CH3C(O)N on Co(0001) was studied in optB88-vdW//rev-vdW-DF2 (remark: the same calculation in rev-vdW-DF2 missed its lab check), where its energy of formation from CH4(g), NH3(g), H2O(g) and H2(g) equals 1.72 eV.
adsorbed CH3CH2CH2 on Si-terminated tetragonal WSi2(112) was studied in RPBE//rev-vdW-DF2 (remark: the same calculation in rev-vdW-DF2 missed its lab check), where its E_form using CH4 gas and H2 gas as references equals 1.60 eV.
the cyclo-C(O)CCHCHCHCHCHCH adsorption structure on Cu(111) was studied in rev-vdW-DF2 (remark: this method missed its lab check), where its formation energy relative to H2O(g), CH4(g) and H2(g) equals 10.74 eV.
Within r2SCAN+rVV10//rev-vdW-DF2, CH3NC(CH3)O on Rh(111) (remark: the same calculation in rev-vdW-DF2 missed its lab check; the slab's lower magnetic state isn't used) is found to have an energy of formation from CH4(g), NH3(g), H2O(g) and H2(g) of 2.35 eV.
interstitial molecular O2 in low-density amorphous InGaZnO4 (ρ = 5.24 g/cm³) (mean over sites beside voids, Fermi level at the conduction band minimum, against O2 gas) was studied in HSE06 (relaxed in HSE06) (remark: a learned potential made the glass; not checked against measurements, and a related check on crystals missed; without dispersion), where its E_form, charge state 0 equals 0.11 eV and its E_form, charge state -2 equals -0.63 eV.
Ta((CH3)3CN)N adsorbed on N-terminated ε-TaN(10-11) was studied in rev-vdW-DF2 (remark: this method missed its lab check), where its energy of formation from Ta(s), CH4(g), NH3(g) and H2(g) equals 0.27 eV.
amorphous In2O3 with one O atom replaced by F (at an O site originally bonded to In at 2.12 Å, In at 2.12 Å, In at 2.18 Å, In at 2.25 Å, Fermi level at the conduction band minimum, against ½F2 and ½O2) was studied in HSE06 (remark: a learned potential made the glass; not checked against measurements; one site in one model), where its E_form, charge state +1 equals -1.21 eV.
Within r2SCAN+rVV10//rev-vdW-DF2, Zn(acac) adsorbed on Ru(0001) (acac: acetylacetonate) (remark: the same calculation in rev-vdW-DF2 missed its lab check) is found to have an energy of formation from Zn(s), CH4(g), H2O(g) and H2(g) of 3.56 eV.
Within PBEsol on r2SCAN geometries, a neutral vacancy on the Ti sublattice in TiB2 in No. 191 (rich limits set by the pure elements or spontaneous vacancies, ignoring other compounds) (remark: not checked against measurements; may not be converged with the cell's size) is found to have a formation energy under Ti-rich conditions of 5.60 eV and a formation energy under B-rich conditions of 2.21 eV.
Within r2SCAN+rVV10//rev-vdW-DF2, Ru(dmbd)(CO) adsorbed on Al-terminated RuAl(100) (dmbd: 2,3-dimethylbutadiene) (remark: the same calculation in rev-vdW-DF2 missed its lab check) is found to have an energy of formation from Ru(s), CH4(g), H2O(g) and H2(g) of 5.78 eV.
Within r2SCAN+rVV10//rev-vdW-DF2, atomic Ir adsorbed on Ir(211) precovered with 5.5 H per nm² (1.09 nm² cell) (remark: the same calculation in rev-vdW-DF2 missed its lab check on clean surfaces) is found to have a ΔE_form vs. Ir(s) of 1.03 eV and an E_ads − E_ads(clean surface), positive if weaker of 0.52 eV.
Ti(N(CH3)2)2(NH3) adsorbed on N/Ti-terminated TiN(100) was studied in rev-vdW-DF2 (remark: this method missed its lab check), where its energy of formation from Ti(s), CH4(g), NH3(g) and H2(g) equals 0.88 eV.
OH_ad on the mixed Co–Si termination of CoSi(100) already covered by Si adatoms at an areal density of 15.4 nm⁻² (1.17 nm² cell) was studied in RPBE//rev-vdW-DF2 (remark: the same calculation in rev-vdW-DF2 missed its lab check on clean surfaces; the surface itself rearranges), where its E_form using H2O gas and H2 gas as references equals -0.99 eV and its E_ads − E_ads(clean surface), positive if weaker equals -0.45 eV.
Within HSE06, interstitial oxygen in amorphous indium gallium oxide (In:Ga = 1:2) (at a site where it rests at charge 0 as a peroxide ion, with O bonded to Ga at 1.95 Å, In at 2.18 Å, and O bonded to In at 2.14 Å, In at 2.15 Å, Fermi level at the conduction band minimum, against ½O2) (remark: a learned potential made the glass; not checked against measurements, and a related check on crystals missed; one site in one model) is found to have an E_form, charge state 0 of 0.63 eV.
a-In-Ga-Zn-O (In:Ga:Zn = 2:3:1) containing an F_i defect (at a site where it rests at charge -1 as a fluoride ion, with F bonded to In at 2.08 Å, In at 2.14 Å, In at 2.63 Å, Fermi level at the conduction band minimum, against ½F2) was studied in r2SCAN (remark: a learned potential made the glass; not checked against measurements; one site in one model), where its E_form, charge state -1 equals -3.22 eV.
Within RPBE//rev-vdW-DF2, Me-amd adsorbed on Al/Co-terminated CoAl(110) (Me-amd: N,N'-dimethylacetamidinate) (remark: the same calculation in rev-vdW-DF2 missed its lab check) is found to have a formation energy relative to CH4(g), NH3(g) and H2(g) of 4.90 eV.
SiCl2OCH(CH3)2(ads) on Ti5Si3(0001) with Si/Ti termination was studied in r2SCAN+rVV10//rev-vdW-DF2 (remark: the same calculation in rev-vdW-DF2 missed its lab check; run without spin, with rev-vdW-DF2's change with spin added; the program warned about an electronic state), where its formation energy against CH4(g), H2O(g), SiH4(g), HCl(g) and H2(g) equals -3.29 eV.
near-interfacial C-site Si in the SiO2/4H-SiC(11-20) system (0.3 Å into the 4H-SiC from interface 2, at a site bonded to 1 O + 3 Si, Fermi level at the VBM of 4H-SiC, against Si and graphite) was studied in r2SCAN (remark: one site in one model; includes a wider rearrangement of the stack; its depth differs with its charge; not checked against measurements), where its E_form(q = +2) equals -0.33 eV and its E_form(q = -1) equals 4.71 eV.
Within HSE06, the O2 interstitial in amorphous In-Zn oxide with a cation ratio of In:Zn = 1:3 (at a site beside a void where it rests at charge 0 as a triplet O2 molecule, with O bonded to no metal, and O bonded to Zn at 2.47 Å, Fermi level at the conduction band minimum, against O2 gas) (remark: a learned potential made the glass; not checked against measurements, and a related check on crystals missed; without dispersion; one site in one model) is found to have an E_form, charge state 0 of 1.26 eV and an E_form, charge state -1 of 0.76 eV.
SiClF on (110)-oriented tetragonal MoSi2 with a mixed Mo/Si terminating layer was studied in optB88-vdW//rev-vdW-DF2 (remark: the same calculation in rev-vdW-DF2 missed its lab check), where its energy of formation from HF(g), SiH4(g), HCl(g) and H2(g) equals -2.92 eV.
vacant O site near the boundary between non-crystalline SiO2 and non-crystalline InGaZnO4 (4.3 Å into the amorphous InGaZnO4 from interface 2, at a site bonded to 4 Zn, Fermi level at the VBM of amorphous InGaZnO4, against O2 molecules) was studied in HSE06 (remark: one site in one model; not checked against measurements), where its E_form(q = +1) equals 1.28 eV.
interstitial F in amorphous In-Ga-Zn oxide (In:Ga:Zn = 1:3:6) (at a site where it rests at charge -1 as a fluoride ion, with F bonded to Zn at 2.07 Å, Ga at 2.17 Å, In at 2.26 Å, Zn at 2.27 Å, Fermi level at the conduction band minimum, against ½F2) was studied in r2SCAN (remark: a learned potential made the glass; not checked against measurements; one site in one model), where its E_form, charge state -1 equals -3.25 eV.
Within optB88-vdW//rev-vdW-DF2, Ti(CH3C(CH2)CH3)Cl3 adsorbed on Al-terminated γ-TiAl(110) (remark: the same calculation in rev-vdW-DF2 missed its lab check; some starts fell apart, so it may be short-lived) is found to have an energy of formation from Ti(s), CH4(g), HCl(g) and H2(g) of -3.00 eV.
a single water molecule incorporated molecularly or as two hydroxyl groups in amorphous indium gallium zinc oxide (In:Ga:Zn = 5:1:3) (at a site beside a void where it rests at charge 0 as two hydroxyls, with O bonded to Zn at 2.03 Å, In at 2.22 Å, In at 2.31 Å, and O bonded to In at 2.13 Å, In at 2.16 Å, In at 2.43 Å, Fermi level at the conduction band minimum, against water vapour) was studied in HSE06 (relaxed in HSE06) (remark: a learned potential made the glass; not checked against measurements, and a related check on crystals missed; without dispersion; one site in one model), where its E_form, charge state 0 equals -1.27 eV.